First-principles data

crystal, space group, experiment, functional, formation energy [eV/atom]
NaLi5YSb3, P6_3mc, -, HSE06, -0.79
CsPbSn, P1, -, r2SCAN, -0.28
PrPt2B, P6_222, -, PBE, -0.90
PbNiO3, R3c, -, HSE06, -1.05
AlOI, Pca21, -, r²SCAN+D4, -2.12
Mn3Si, P63/mmc, Mn3Si (Fm-3m): formation enthalpy = -114 kJ/mol (298 K), r2SCAN, -0.21
LiHCl2, P-42_1m, -, r²SCAN+rVV10, -1.34
ZnGa2GeN4, I-4, -, r²SCAN+rVV10, -0.54